| formula | space group | case | functional | d_min(W–W) [angstrom] |
|---|---|---|---|---|
| Pd₇WAl₁₆ | P4/mmm | two solute atoms far from each other | r2SCAN | 5.879 |